Calculated properties

compound & space group & case & measured & method & remark & result \\
\hline
Ga2Al3P2As3 & Cm & - & - & DFT (PBE) & - & E_f -0.5 eV atom⁻¹ \\
TaNb5C6 & P-6m2 & - & - & DFT (r2SCAN) & - & DOS near EF (about ±0.4 eV) 0.714 states/eV per atom \\
CdZn3O4 & P4/mmm & - & - & DFT (PBEsol) & - & softest optical mode frequency at q = 0 (negative if unstable) 75.03 cm⁻¹ \\
cubic zinc sulfide & - & +1.2% (001) biaxial strain & unstrained ZnS (β, F-43m): density = 4.09 g/cm³ (300 K) & DFT (PBE) & - & density 3.970 g/cm3; mean nearest-neighbour distance 2.366 Å; minimum distance from Zn to its nearest neighbors 2.366 Å; longest Zn–X distance (X = first-shell neighbor) 2.366 Å; perpendicular strain ε⊥ along the (001) normal -1.394 % \\
CoAu2CuSn4 & P2/m & uniaxial strain ∥ [001]: -0.75% & - & DFT (r2SCAN) & - & V/N 20 Å3/atom \\
rocksalt germanium carbide & - & - & - & PBE+D3(BJ) & doubtful & total-energy difference E − E_P63/mmc 260.1 meV/atom \\
Ni3Al2 & P4/mmm & +2.25% (001) biaxial strain & - & DFT (PBE) & - & DOS near EF (about ±0.2 eV) 0.717 states/eV per atom; near-EF spin polarization -11.48 % \\
TlGaS2 & - & sheet, +2% biaxial strain in its plane & - & DFT (LDA) & doubtful & conduction band minimum below the vacuum level 5.7 eV \\
theta-tantalum nitride & - & - & - & DFT (PBE) & - & DOS near EF (about ±0.2 eV) 0.035 states/eV per atom \\
Si2GeSn & P-4m2 & - & - & MACE-MPA-0 (machine-learned potential) & - & V/N 25 Å3/atom \\
Ge3Si7 & Cm & -2% biaxial strain in the (100) plane & - & DFT (LDA) & doubtful: the gap is so narrow that the bands may be inverted & effective mass of electrons 0.27 m₀ \\
BaPbSn2O6 & Amm2 & +0.5% (001) biaxial strain & - & PBE+D3(BJ) & - & effective mass of electrons 0.23 m₀ \\